## amorphous SiO2 with 4.1 OH per nm², reaction [C11H19O2]* + RuO4 → [C11H19O2]O2RuO2* at a full inhibitor layer of 2,2,6,6-tetramethyl-3,5-heptanedione (enol) (bound by Hthd + OH* → C11H19O2* + H2O; 1.4 per nm²), 1.45 nm² cell, gas at 10 Pa
transition-state theory on optB88-vdW//r²SCAN+rVV10 results
remark: not checked against measurements; one patch of a glass that a learned potential made; the product can fall back, so it assumes a further step that takes 1 s; the reference layer relaxed to a lower form; the slab has a lower form; with estimated vibrations
log10 of the site-normalized net reaction rate in s⁻¹ at 150 °C, with competing channels neglected: -1.2
log10 of the site-normalized net reaction rate in s⁻¹ at 250 °C, with competing channels neglected: -3.1
log10 of the site-normalized net reaction rate in s⁻¹ at 350 °C, with competing channels neglected: -4.5

## AlH2(CH3)(ads) on Al3Ta(110) with Al termination
optB88-vdW//rev-vdW-DF2 results
remark: the same calculation in rev-vdW-DF2 missed its lab check
adsorption energy ΔE_ads (exothermic negative): -2.13 eV
formation energy referenced to solid Al and gas-phase CH4 and H2: -0.72 eV

## clean NiAl(110), surface Al atom (bonded to 6 Ni and 4 Al, and to C of the adsorbate; level with the adsorbate-free surface's top heavy atom) beside reacted InMe3 (split into C2H6In (on Al and Ni) and CH3 (on Al and Ni)), adsorbed at an areal density of 1.08/nm²
PBEsol ΔSCF on r²SCAN+rVV10 geometries results
remark: its lab check passed, but had no case like this; other products may be lower
binding energy offset of the aluminum 2p3/2 photoemission peak from the substrate's own peak: 0.25 eV

## shorted capacitor of polar (Pca21) Hf0.5Zr0.5O2 (001) on W(110) and under Mo(110), 8 cation planes thick, ordered alloy, bcc W and bcc Mo strained to fit the film, abrupt single-domain model, polarization counted from cubic fluorite, polarized away from the top interface
PBEsol on r²SCAN+rVV10 geometries results
remark: not checked against measurements; sensitive to the k-mesh
out-of-plane electric field in the film (negative when opposite to the polarization): 0.7 MV/cm

## wurtzite CoO(0001) with 5.7 bridging OH per nm² (a model of cobalt's native oxide), reaction Ru(tmm)(CO)3 → Ru(tmm)(CO)2* + CO (Ru(tmm)(CO)3 = tricarbonyl(trimethylenemethane)ruthenium) at a full inhibitor layer of acetic acid (bound by AcOH + OH* → C2H3O2* + H2O; 5.7 per nm²), less one molecule per cell,, 1.40 nm² cell
r²SCAN+rVV10 results
Ru–O distance of the forming or breaking bond in the activated complex: 2.82 angstrom
Ru–C distance of the forming or breaking bond in the activated complex: 2.80 angstrom

## breakdown of SiHCH3 already adsorbed on Ni/Si-terminated NiSi(111) into CH3* and SiH*
RPBE//rev-vdW-DF2 results
forward activation barrier from the adsorbed reactant: 1.14 eV

## ZnEt2 adsorbed on TiN(111), with a full layer of O in the places of the next N, and H on one O in three, molecularly adsorbed at 0.62 per nm²
r²SCAN+rVV10 results
remark: an idealized termination
surface preparation energy (distortion to the adsorption geometry): 0.08 eV
adsorbate deformation energy: 0.36 eV
interaction energy of the deformed adsorbate and surface: -1.22 eV
nonlocal dispersion contribution to the adsorption energy: -0.41 eV

## aqueous reaction between the HF2⁻ anion and SiH(SiH3)2-H (a cluster analogue of silicon) that breaks the Si–H bond, 2 extra explicit H2O, [etchant] = 1 M, associative pathway
ωB97M-V/SMD//B3LYP-D4 results
remark: this method missed its lab check; the change with temperature is unreliable
maximum Gibbs energy rise from the reactants or any minimum to a later transition state at 80 °C: 85.3 kJ mol⁻¹
per-bond log10 TST rate (rate in s⁻¹) for 1 M etchant at T = 80 °C: 0.2

## bare Mo(110), reaction MoCl5 → MoCl4* + Cl* at a full inhibitor layer of pyrrole (bound by pyrrole → C4H4N* + ½ H2; 4.6 per nm²), 1.54 nm² cell, gas at 10 Pa
transition-state theory on rev-vdW-DF2//r²SCAN+rVV10 results
remark: not checked against measurements; each molecule is taken to wait as the bound ion; from a constrained structure, not a true saddle; the inhibitors move aside, over an unknown barrier; the top may be a constrained point on the way into the layer; with estimated vibrations
log10 of the reverse rate constant in s⁻¹ at 400 °C: 2.7

## Si27C18O45H54 supercell representing low-k OSG (SiCOH) with 2 terminal methyls per 3 Si, reaction Si-O + HF → Si-F + H-O of one molecule with one Si-O bond, attack at Si bearing 3 O and 1 C, leaving O attached to 2 Si with a bond angle of 134°, at one 1.64 Å bond selected for a low-energy product
r²SCAN+rVV10 results
remark: the glass is a bond-switching model
zero-point energy correction to the pre-reaction complex energy (relative to the free gas and the empty glass): 0.07 eV
zero-point energy correction to the transition-state energy relative to the free gas and the empty glass: 0.00 eV
zero-point contribution to the energy of reaction (referenced to the isolated molecule and pristine glass): 0.10 eV

## the gas-phase addition MoOCl4 + NH3 → Mo(NH2)(OH)Cl4
ωB97X-D3(BJ) results
q(Mo) (Hirshfeld, reactant 1): 0.82 e
internuclear distance of the reacting H–N bond in the second reactant: 1.01 angstrom
Mayer bond index for the H-N bond that reacts in the second reactant: 1.00

## silicon-I, substitutional scandium, charge 0, spin 1/2, about Cs symmetry, nucleus: Si with 3 Si at 2.32 Å and 1 Sc at 2.67 Å, with the most spin
DFT-HSE06 results
remark: sensitive to the k-mesh; rough, as it's sensitive to the k-mesh; the isotropic part lacks core polarization
isotropic hyperfine interaction with the ²⁹Si nucleus: -78.5 MHz
silicon-29 dipolar hyperfine coupling constant (A∥ − A_iso)/2: -49.8 MHz